Simulation summary

Q: What does DFT (r2SCAN) give for Na₂LiLu₃Rh₃Sb₃ (Imm2, No. 44)?
A: The mean Na–neighbor distance (8 nearest neighbors) is 2.901 Å.

Task: estimate the HISS result for a (010) film of NiYb (about 10 Å thick, with Ag for the outermost Ni).
Answer: calculated energy band gap 0.0 eV